{"formula": "Na₆TeO₆", "sg": "R3̄, #148", "xc": "the RPA on formation and cohesion (on r²SCAN's orbitals)", "cohesive energy by the RPA [eV per atom]": 3.49, "formation energy by the RPA [eV per atom]": -1.72}